Simulation summary

| Compound | Symmetry | Case | Theory | Result |
|---|---|---|---|---|
| CaZnAsI | Pmm2 | - | DFT-PBEsol | atomic volume 33.9 Å³ per atom |
| AlBSb$_2$ | R3m | +1.5% biaxial strain parallel to (0001) | DFT (LDA) | N(E) within ~0.2 eV of E$_F$ 0.035 states/eV per atom |